{"compound": "SmGdCrNiSi4(1 0 1)", "space_group": "Pmmn, No. 59", "method": "r²SCAN", "electron work function [eV]": 3.12}